First-principles data

r2SCAN+rVV10 gives the (100) surface of LiBiSe2 (P41212) a surface energy γ of 0.31 J/m^2. DFT (r2SCAN) gives the (100) surface of Hf3TiNi4Ge4 (P-43m) (no spin) (remark: may be polar) a surface energy γ of 2.28 J/m^2. r2SCAN+rVV10 predicts that an In4C6Te5(0001) slab (No. 160) has a surface energy γ of 0.14 J/m^2. r2SCAN+rVV10 predicts that a titanium pyrophosphate(010) slab (No. 7) has a surface energy γ of 0.74 J/m^2.